Computed values

HfNiSi (Pnma), DFT-r2SCAN optimised structure, b_0 < a_0 < c_0
functional: LAK + Boltzmann transport with a constant mean free path
remark: not checked against measurements
transverse orbital magnetoresistance Δρ/ρ at Bλ = 100 T nm (averaged over three axes): 4.3 %
transverse orbital magnetoresistance Δρ/ρ at Bλ = 1000 T nm (averaged over three axes): 140 %
relative resistivity change from orbital motion in a longitudinal magnetic field, averaged over three axes at Bℓ = 100 T nm: 1.4 %
relative resistivity change from orbital motion in a longitudinal magnetic field, averaged over three axes at Bℓ = 1000 T nm: 18 %

amorphous In-Ga-Zn-O (In:Ga:Zn = 10:1:1), In atom (with a share of the trapped electrons; neighbours O at 2.10, 2.12, 2.20, 2.30 and 2.39 Å; nearest metal In at 3.15 Å; 2.09 Å from the defect) at an O vacancy (charge 0; the missing O was bonded to 3 In; nearest metals In at 1.7 Å, In at 2.1 Å, In at 2.1 Å, In at 3.1 Å and In at 3.6 Å)
functional: r2SCAN ΔSCF
remark: not checked against measurements; a learned potential made the glass
core-electron binding energy shift ΔCEBE of In 3d from the In mean in the defect-free film: 0.02 eV

aqueous cleavage of the Si-H bond of Si(SiH3)(PH2)(OH)-H (a cluster model of silicon with phosphorus) by F⁻, associative alternative to the lowest reaction path identified, at 1 M etchant with 3 more explicit waters
functional: DLPNO-CCSD(T)/CBS//B3LYP-D4 plus ωB97M-V/SMD solvation
remark: this method missed its lab check
Gibbs free energy barrier at 25 °C (largest rise from the reactants or any preceding minimum): 96.8 kJ/mol

Mo(110) + 8.0 F nm⁻² (terrace), etch step *MoOF3 + *F → MoOF4(g) (the Mo is an adatom, and takes F from the terrace), 1.12 nm² surface cell
functional: r2SCAN+rVV10
remark: not checked against measurements; a higher saddle may lie on the way; the reference surface isn't in its lowest form
activation energy barrier: 0.80 eV
reverse reaction barrier with the products still adsorbed: 0.42 eV
overall activation barrier including product desorption (maximum energy increase from any state to a subsequent one): 4.11 eV

aqueous equilibrium [MoO3(OH)]⁻ + C3H6O3 ⇌ [MoO2(C3H4O3)(OH)(H2O)]⁻, ligand, in any protonation state: L-lactate
functional: r2SCAN-D4/SMD//B3LYP-D4 with no outer waters
remark: not checked against measurements, and ωB97M-V/SMD's mean absolute error on binding constants is 8.1 log units
decadic logarithm of K_eq at 25 °C: 2.9

wurtzite AlN (P63mc), C migration by the interstitial mechanism, path: the lowest for long-range travel within one plane, charge +2
functional: PBEsol
remark: a rival form or path lies close; not checked against measurements
pressure derivative of the migration barrier, dE_m/dP: -4.1 Å3
biaxial strain sensitivity of the activation energy for migration, (001) plane, tension positive: 122 meV/%
smallest signed change in migration barrier per unit tensile strain over all orientations, uniaxial stress along [100]: -18 meV/%
upper limit over orientations of the slope of hopping barrier versus tensile strain, uniaxial loading along [100]: 117 meV/%

amorphous indium-gallium oxide (1:2 In:Ga), O atom (bonded to 3 Ga at 1.85 to 1.95 Å), undefected host, quenched structure no. 2
functional: r2SCAN with semicore states
remark: such values missed their lab check; a learned potential made the glass
¹⁷O C_Q: 4.18 MHz

amorphous InGaZnO4 with 6.9 OH per nm², Cl atom (bonded to Si; accepting an H bond from O; one of 3 alike) of intact adsorbed SiCl4, coverage 0.86 per nm²
functional: r2SCAN ΔSCF on r2SCAN+rVV10 geometries
remark: its lab check passed, but had no case like this; one small patch, and a learned potential made the glass; the surface is metastable, as it has a lower form; at best metastable, as a reacted form is lower
E_B(Cl 2p3/2) (adsorbate-free surface E_vac = 0, calibrated to one experimental line): 203.72 eV

amorphous indium-zinc oxide (2:1 In:Zn), O atom (bonded to 1 In and 2 Zn at 1.94 to 2.05 Å), undefected host, quenched structure no. 2
functional: LAK on r2SCAN geometries
remark: such values missed their lab check; a learned potential made the glass
¹⁷O C_Q: -4.75 MHz

ligand redistribution IrF6(g) + Al(C2H5)3(g) → Ir(C2H5)F5(g) + Al(C2H5)2F(g)
functional: PBE0-D3(BJ)//ωB97X-D3(BJ)
remark: not checked against measurements; strong spin-orbit coupling is left out
Δ_rH(298 K): -222.0 kJ/mol

reaction Ru(hfac)* + O* → Ru* + CF3C(O)2CHC(CF3)O* on Ru(0001), hfac: hexafluoroacetylacetonate
functional: r2SCAN+rVV10//rev-vdW-DF2
remark: the same calculation in rev-vdW-DF2 missed its lab check; the saddle is only one stage's, and another may be higher; a lower path, on which other bonds change too, may exist; the barrier may be far too high, as the path may not begin at the reactant's lowest pose; DFT didn't follow the whole path
transition-state energy relative to the separately adsorbed reactants: 2.73 eV

BH2N(C(CH3)(NCH3))(CH3)* → Me-amd* + BH2* on the Ni(111) surface, Me-amd: N,N'-dimethylacetamidinate
functional: rev-vdW-DF2
B-N separation at the saddle point for the dissociating bond: 2.50 angstrom
ν‡ (magnitude of the imaginary frequency, fixed slab): 50 cm-1
net adsorbate charge at the transition state from Bader analysis: -0.46 e
ZPE correction to the forward barrier: -0.08 eV

bare C54-TiSi2(001), Si atom (bonded to 2 H and 2 Cl, and to Ti and 2 Si of the surface) of intact adsorbed SiH2Cl2, coverage 0.64 per nm²
functional: r2SCAN ΔSCF on r2SCAN+rVV10 geometries
remark: not checked against measurements; the thin slab distorts; the surface is metastable, as it has a lower form; at best metastable, as a reacted form is lower
ΔBE(Si 2p3/2) vs. Si bonded to 2 H and 2 Cl in SiH2Cl2(g) after adding Φ of the adsorbate-free surface: -4.06 eV
initial-state contribution to the Si 2p3/2 core-level shift relative to Si bonded to 2 H and 2 Cl in gas-phase SiH2Cl2, after adding the work function of the adsorbate-free surface: -0.74 eV
final-state (screening) part of the Si 2p3/2 shift (relative to Si bonded to 2 H and 2 Cl in gaseous SiH2Cl2, after adding the adsorbate-free surface's work function): -3.32 eV

iridium (Fm-3m), free-standing (111) slab, 1.78 nm thick,, thickness: 8 atomic layers, adsorbate: N (ordered, top side only), coverage: 7.8 atoms/nm²
functional: PBEsol + non-self-consistent spin-orbit coupling on rescaled r2SCAN geometries
DOS at E_F per conductor atom: 0.974 states/(eV atom)

HfO2 in the polar orthorhombic Pca2_1 phase, coherent (nucleation-free) switching with polar-spacer role reversal, (111) film, -3% biaxial strain
functional: r2SCAN+rVV10
volume per cation site (TS): 32.91 Å3
calculated energy gap (at the transition state): 5.18 eV

hydroxylated α-Al2O3(0001) (15.3 bridging OH/nm²), band of the O-H stretch of weakly hydrogen-bonded OH bonded to two Al (mixed with the O-H stretch of hydrogen-bonded OH bonded to two Al; one mode per cell) at the reacting site before the step O-H* + O-MoF5* → (O)2MoF4* + HF (earlier: MoF6 binds at O-H and loses F as HF), cell area 1.4 nm²
functional: r2SCAN+rVV10
remark: such values missed their lab check in r2SCAN+rVV10
ω_harm: 3795 cm-1
harmonic frequency with H replaced by D: 2762 cm-1